| crystal | space group | case | theory | remark | result | experiment |
|---|---|---|---|---|---|---|
| cubic BSb | - | (110) slab, t_film = 9.2 Å | vdW-DF-cx | - | valence band maximum below the vacuum level 4.83 eV | - |
| cubic cesium tin iodide (Cs₂SnI₆) | Fm3̄m | - | LDA | - | computed maximum bandgap in the neighbourhood of the Fermi energy 1.879 eV; computed ε(lowest unoccupied) − ε(highest occupied) 0.000 eV | - |
| manganese bismuth telluride (MnBi₂Te₄) | - | isolated sheet | LDA | - | electron affinity (EA) 4.26 eV | - |
| Zr3TaSe8 | P2/m | sheet, 2 layers | optB88-vdW | - | near-Fermi-level density of states (DOS, window half-width ≈ 0.2 eV) 0.306 states/eV per atom | - |
| tetragonal intermetallic PtCu₂ | I4/mmm | - | PET-OMat-S (machine-learned potential) | - | volume per atom 13.1 Å^3/atom | - |
| orthorhombic GeZnSnO₄ | Imma | - | optB88-vdW | - | direction-averaged hole mass m_h (harmonic mean) 1.433 m0 | - |
| CuPt-ordered GaAs₀.₅Sb₀.₅ | - | - | PBE | - | ΔH_f -0.24 eV/atom | - |
| monoclinic intermetallic Pd₃Ni | C2/c | (001) slab, t_film = 6.6 Å | vdW-DF-cx | - | electron work function 5.23 eV | - |
| Cd2TiSnO6 | R3 | neutral H interstitial, 40-atom cell, from the pure elements | LAK | doubtful: it includes the strain energy of another functional's geometry | defect formation energy 1.46 eV | - |
| SiGe | P1 | neutral Ge vacancy (site 1 of 6), 24-atom cell | PBE+rVV10L | doubtful: the cell, or its vacuum, may be too small for this result | computed ε(lowest unoccupied) − ε(highest occupied) 0.128 eV | - |
| GaP | R-3m | - | mBJ | - | computed maximum bandgap in the neighbourhood of the Fermi energy 1.470 eV; computed ε(lowest unoccupied) − ε(highest occupied) 1.470 eV | GaP (sphalerite, F-43m): band gap 2.35 eV (298 K) |
| cubic intermetallic NaPtInPb | F4̄3m | (110) slab, t_film = 4.9 Å | PBEsol | - | electron work function 3.13 eV | - |
| HfTiTaN3 | P3m1 | (11-20) surface, 7.7 Å film | r2SCAN | - | computed bandgap energy 0.00 eV | - |
| hexagonal intermetallic MoAl₅ | P6₃22 | Ga substituting for Al (site 2 of 3), substituted fraction x = 1/30 | PET-OMAD-S (machine-learned potential) | - | substitution energy E_sub 0.36 eV | - |
| intermetallic MgRh | - | (110) slab, ~11 Å thick | PBEsol | - | a 3.083 angstrom; b-axis lattice constant 4.360 angstrom; average nearest-neighbor distance 2.639 angstrom; vertical distance between the top and bottom atoms 8.918 angstrom | - |
| hafnon (HfSiO₄) | - | (110) slab, t_film = 9.3 Å | PBE | - | electron affinity (EA) 3.37 eV | - |
| trigonal CdHgSSe | P3m1 | - | HSE06 | - | computed maximum bandgap in the neighbourhood of the Fermi energy 0.895 eV; computed ε(lowest unoccupied) − ε(highest occupied) 0.895 eV | - |
| PdAuSn8 | C222 | (010) surface, 11.6 Å film | PBE | doubtful | near-Fermi-level density of states (DOS, window half-width ≈ 0.2 eV) 0.448 states/eV per atom | - |
| tetragonal lanthanum iron silicide (LaFe₂Si₂) | I4/mmm | (100) slab, t_film = 8.1 Å | SevenNet-0 (machine-learned potential) | - | surface energy 1.42 J/m2 | - |
| AgAu2 | Immm | (010) surface, 10.2 Å film | PBEsol | - | electron work function 4.91 eV | - |
| cubic intermetallic TiMoRe₂ | Fm3̄m | (110) slab, t_film = 11.0 Å | PBE | - | average nearest-neighbor distance 2.640 angstrom; distance between the top and bottom atomic planes of the slab 8.947 angstrom; minimum interatomic distance 2.591 angstrom | - |
| CdGeI6 | P312 | sheet, 1 layer | PBE+D3(BJ) | - | computed bandgap energy 0.34 eV | - |
| HfZrSi2 | Pmc21 | - | PET-OMat-S (machine-learned potential) | - | Voigt–Reuss–Hill shear modulus 88.70 GPa; E_Hill 220.6 GPa; ν_VRH 0.244; isotropic aggregate V_P 5.809 km/s; v_t (polycrystal) 3.381 km/s; Debye temperature from elastic wave velocities 430.7 K | - |
| tetragonal ordered Sc₀.₅In₀.₅N | P4/mmm | - | PBEsol | - | effective mass of electrons 0.12 m0 | - |
| MgZn3O4 | R3m | (11-20) surface, 6.4 Å film | HSEsol | - | electron affinity (EA) 3.55 eV | - |
| Sc3AlN4 | Pm-3m | - | PET-OMAD-S (machine-learned potential) | - | Voigt–Reuss–Hill shear modulus 167.2 GPa; E_Hill 398.2 GPa; ΔH_mix relative to ScN (Fm3̄m) and AlN (Fm3̄m) 126.3 meV/atom; ν_VRH 0.190; isotropic aggregate V_P 10.10 km/s; v_t (polycrystal) 6.247 km/s | - |
| GeCrTe₃ | - | Al substituting for Ge in a sheet, substituted fraction x = 1/6 | LAK | doubtful: it includes the strain energy of another functional's geometry | substitution energy E_sub -0.09 eV | - |
| tetragonal copper zinc tin sulfide (Cu₂ZnSnS₄) | I4̄ | Cr substituting for Sn, substituted fraction x = 1/4 | PBEsol | - | total magnetic moment per cell 1.998 Bohr magnetons; highest spin magnetic moment among all atomic sites 2.140 Bohr magnetons | - |
| ordered Cd₀.₅Hg₀.₅S | - | (112̄0) slab, thickness ≈ 8 Å, indexed as {110} in the underlying cubic cell | LDA | - | electron affinity (EA) 5.02 eV | - |
| zinc-blende CdTe | F-43m | - | SCAN | - | computed bandgap energy 0.89 eV | band gap 1.45 eV (cubic) |
| orthorhombic ordered Hf₀.₄Zr₀.₆N | Immm | (010) slab, t_film = 9.1 Å | PBE | - | near-Fermi-level density of states (DOS, window half-width ≈ 0.2 eV) 0.381 states/eV per atom | - |
| rock salt AgCl | - | (001) slab, t_film = 8.2 Å | TPSS | - | electron affinity (EA) 4.16 eV | AgCl (Fm-3m): electron affinity 3 eV |